Computed values

| formula | system | theory | remark | result |
|---|---|---|---|---|
| TiO2 in the rutile structure with Sn occupying 3 of the Ti sites in 8 formula units | one quasi-random cell, stress-free, space group Imm2 | r2SCAN+rVV10 | not checked against measurements; functionals give different space groups | average distance from Ti to its bonded neighbors 1.959 angstrom; length of the shortest bond to any titanium atom 1.896 angstrom; effective CN of Ti atoms 5.8; maximum displacement d_max of Ti from its ideal site 0.14 angstrom; average distance from Sn to its bonded neighbors 2.046 angstrom; length of the shortest bond to any tin atom 2.024 angstrom |
| hydroxylated α-cristobalite SiO2(101) (4.9 OH/nm², single silanols) | etch step (*O)3Si(NH2) + H2O(g) → (*O)2Si(NH2)(OH) + *OH (H2O breaking the Si-O back bond), 1.63 nm² surface cell | r2SCAN+rVV10 | - | Si-O distance at the transition state (a bond that the reaction forms) 1.74 Å; O-H distance at the transition state (a bond that the reaction forms) 0.99 Å; oxygen–hydrogen separation in the transition state for the bond that breaks 1.73 angstrom; silicon–oxygen separation in the transition state for the bond that breaks 2.05 angstrom |
| second transition state in the aqueous cleavage of the Si-O bond of Si(OH)2-O in the ring Si(OH)2O(SiH2O)3 (a cluster model of SiO2) by water (helped by H3PO4) | 3 further explicit waters, etchant at 1 mol/L, associative path; at this point: H transfer | ωB97M-V/SMD//B3LYP-D4 | - | bond order (Wiberg) of the Si–O linkage to the departing fragment 0.41; IAO atomic charge at the Si centre 1.86 e; IAO partial charge of the leaving oxygen atom -0.90 e |
| corundum (aluminum oxide) | hydrogen–oxygen defect pair (H_i–O_i), charge 0, spin 1/2, about C1 symmetry, nucleus: O with 4 Al at 1.83 to 2.04 Å, 3.81 Å from the atom with the most spin | HSE06 hybrid DFT | this charge is never the stable one | p contribution to the site's PAW-sphere spin magnetisation 0.019 electrons |
| amorphous In-Ga mixed oxide with a molar In-to-Ga ratio of 1:5 | In atom (bonded to 5 O and 1 H; to 6 O without the defect; 2.01 Å from the defect) at an O vacancy holding two H (charge 0; as two H on metals; the missing O was bonded to 1 In and 3 Ga; nearest metals Ga at 2.1 Å, Ga at 2.1 Å, In at 2.3 Å, Ga at 2.8 Å and In at 3.5 Å) | r2SCAN meta-GGA | not checked against measurements; a learned potential made the glass; with the core hole its sign may differ | initial-state In 1s core-level shift (CLS) from the mean In binding energy in the defect-free film 0.11 eV; initial-state indium 1s core-electron binding energy minus that of the same atom without the defect -0.09 eV |
| substitutional C at the Mo site 1.5 Å below the Si-terminated Mo3Si(110) surface | C moves off-site on relaxation | rev-vdW-DF2 | - | signed vertical distance of C above the clean slab's top atoms -1.04 angstrom; C displacement from the ideal lattice site 1.12 angstrom; r(C–nearest Si) 1.93 angstrom; r(C–nearest Mo) 2.13 angstrom; Bader charge on C -1.47 e; Δr_max (host atoms) 0.45 angstrom |
| single Cu adatom on Pt(111) covered by one pseudomorphic Ag layer | - | DFT (PBEsol) | the added element's arrangement is assumed | nearest-neighbor Ag distance at the lowest-energy site 2.51 angstrom; Δz from the clean surface's topmost atom, at the most stable binding site 1.90 angstrom; Bader charge at the most stable site 0.11 e; absolute value of the Hirshfeld-projected spin moment on the adatom, most stable site 0.00 μB; hcp−fcc hollow-site energy difference 0.015 eV |
| the gas-phase abstraction BBr3 + SiH3 → BBr2 + SiH3Br | - | ωB97M-V//ωB97X-D3(BJ) | this method missed its lab check on activation energies; the saddle lies below the separated products | enthalpy barrier at 298 K with respect to the free reactants on the doublet potential energy surface 28.2 kJ mol⁻¹ |
| clean W(110) | reaction CoCp(CO)2 → C7H4CoO2* + H* (by C-H scission; CoCp(CO)2 = dicarbonyl(cyclopentadienyl)cobalt), 1.13 nm² supercell | r2SCAN+rVV10 | not checked against measurements | reaction energy with the products still adsorbed, referenced to the separated reactants -5.31 eV |
| the gas-phase dissociative electron attachment e⁻ + GeH2Cl → GeH2⁻ + Cl | - | PBE0-D3(BJ)//ωB97X-D3(BJ) | not checked against measurements | thermodynamic threshold (T = 0 K) 1.98 eV |
| gas-phase dissociation V(NEtMe)2⁻ → V(NEtMe)⁻ + NEtMe | - | ωB97M-V//ωB97X-D3(BJ) | not checked against measurements | ΔE of dissociation at 0 K 2.85 eV |
| near-interface N dangling bond with two Si back bonds for Si3N4 on polar-oriented Al0.25Ga0.75N | 5.2 Å into the amorphous Si3N4 from interface 1, the metal face, (0001), of Al0.25Ga0.75N against Si3N4, total charge 0, reaction: N• + H2 → N-H + H | RPBE | one path at one site in one model; not checked against measurements | activation barrier in the forward direction 0.55 eV; reverse barrier 0.55 eV; energy of the final state relative to the initial state 0.00 eV |
| wurtzite GaN doped with 8.33% Gd on the cation sites | (0001) layer biaxially strained by +3%, one Ga44Gd4N48 quasirandom cell, no configurational averaging | DFT-LDA | not checked against measurements | thickness-mode electromechanical coupling coefficient kt² 6.7 % |
| amorphous In-Zn mixed oxide with a molar In-to-Zn ratio of 1:5 | Zn atom (bonded to 4 O; 3.97 Å from the defect) at interstitial H (charge -1; as a hydroxyl; nearest metals Zn at 2.4 Å, Zn at 2.5 Å, Zn at 2.5 Å, Zn at 2.5 Å and Zn at 2.6 Å) | LAK on r2SCAN geometries | such values missed their lab check; a learned potential made the glass; it may ionize in a larger cell; metals trap two of the electrons, and in HSE06 such forms are almost never as stable as charge +1 | ⁶⁷Zn quadrupolar coupling constant C_Q 27.5 MHz |
| gaseous GeCl3(NC4H8) | NC4H8: pyrrolidino | PBE0-D3(BJ) | - | μ 3.11 D; energy of the highest occupied molecular orbital -7.27 eV; calculated E_gap (HOMO-LUMO) 5.79 eV; ZPVE 325.8 kJ mol⁻¹; standard molar entropy at 298 K 447 J/(mol K); harmonic vibrational frequency of the most intense IR band 449 1/cm |
| gaseous Mo(iPrCp) | name: (isopropylcyclopentadienyl)molybdenum | PBE0-D3(BJ)//ωB97X-D3(BJ) | not checked against measurements | ionization energy (adiabatic, cation rearranged) 5.48 eV; VEA 0.81 eV; adiabatic electron affinity (AEA) 0.97 eV; negative-ion vertical detachment energy 1.08 eV |